{"compound": "BaPtAuSb2", "space_group": "P21/m", "method": "r²SCAN+rVV10", "states at Fermi level with spin-orbit coupling [per eV per atom]": 0.48}
{"compound": "Ir2InB2", "space_group": "I4/mmm, #139", "method": "r2SCAN", "states at the Fermi level per eV per atom of its element (Ir 5d)": 0.57, "states at the Fermi level per eV per atom of its element (In 5s)": 0.016, "states at the Fermi level per eV per atom of its element (In 5p)": 0.16, "states at the Fermi level per eV per atom of its element (B 2p)": 0.14}
{"compound": "C3S2Cl4", "space_group": "P2_1/c, #14", "method": "r²SCAN+rVV10", "energy of formation [eV/atom]": -0.07}
{"compound": "La5Cu2Sb", "space_group": "I4/mcm, #140", "method": "r2SCAN", "mean Bader charge (La) [e]": 0.96, "mean Bader charge (Cu) [e]": -1.47, "mean Bader charge (Sb) [e]": -1.84}